{"compound": "rutile TiO2", "space_group": "P42/mnm", "system": "manganese interstitial defect", "method": "HSE06", "shortest Mn–O separation, defect charge +7 [angstrom]": 1.79, "shortest Mn–O separation, defect charge +4 [angstrom]": 1.81, "shortest Mn–O separation, defect charge +3 [angstrom]": 1.81, "shortest Mn–O separation, defect charge +2 [angstrom]": 1.92, "shortest Mn–O separation, defect charge +1 [angstrom]": 1.92}
{"compound": "rhombohedral ZnInGaO4", "space_group": "R3m", "system": "manganese interstitial defect", "method": "r²SCAN", "remark": "the guest may have taken a host atom's site", "shortest Mn–O separation, defect charge +4 [angstrom]": 1.78, "shortest Mn–O separation, defect charge +3 [angstrom]": 1.85}
{"compound": "α-Ga2O3", "system": "substitutional manganese impurity at the gallium site", "method": "r²SCAN", "shortest Mn–O separation, defect charge 0 [angstrom]": 1.90, "manganese displacement from the lattice site in the 0 charge state [angstrom]": 0.04, "shortest Mn–O separation, defect charge -1 [angstrom]": 2.03, "manganese displacement from the lattice site in the -1 charge state [angstrom]": 0.12}